Simulation summary

Compound & Space group & Case & Method & Magnetization M [μB/atom] \\
\hline
(112̄0) WC-type vanadium carbide surface & - & film 9.8 angstroms in thickness & r2SCAN meta-GGA & 0.31 \\
Al₇MnZr₄ & Amm2 & - & GGA-PBEsol & 0.19 \\